DFT results

r2SCAN gives a (110)-oriented Zr3Ti2Zn surface in No. 123 (4.3 Å thick film) a WF of 3.84 eV.
OFR2 gives S_{Te} (3-fold site) in In3Te4 in No. 166 (sublattice concentration 1/16) (remark: doubtful: it includes the strain energy of another functional's geometry) a ΔE_sub of -0.38 eV.
HSE06 predicts that neutral P_{i} in TaNbMo5P7 in No. 156 (42 atoms per supercell) has a density of states within about 0.4 eV of the Fermi energy of 0.362 states/eV per atom.
r2SCAN predicts that In_{Pd} (8-fold site) in Sr2CaPd3Sb4 in No. 21 (sublattice concentration 1/9) has a ΔE_sub of 0.10 eV.